Crystal, Symmetry, Case, Functional, Remark, Length of the most stretched Al–As bond at 31.5% shear strain [Å], Length of the most stretched Al–As bond at 35% shear strain [Å]
AlAs (aluminum arsenide), "F-43m, #216", fully relaxed (111)[-1-12] shear deformation, r²SCAN, past the first instability in r2SCAN, 2.607, 2.654